## AcGaO3(10-14) (R-3c)
r²SCAN results
E_surf: 1.27 J/m^2

## CsTlZnSiTe4 (Fdd2), (011) surface
r²SCAN results
E_surf: 0.11 J/m^2

## BeF5Na3(111) (I4/mcm)
r²SCAN results
remark: perhaps lowered by a distortion
E_surf: 0.51 J/m^2

## BiF4Rb(210) (Pnma)
r²SCAN results
E_surf: 0.35 J/m^2